First-principles data

r²SCAN+rVV10 predicts that hexagonal Ba2Mg2As2O in P63/mmc has a shear modulus of 33.6 GPa, a Young's modulus of 83.5 GPa, a Poisson ratio of 0.24, a density of 4.69 g/cm³, a hydrostatic bulk modulus of 54.0 GPa and a universal anisotropy index of 0.27.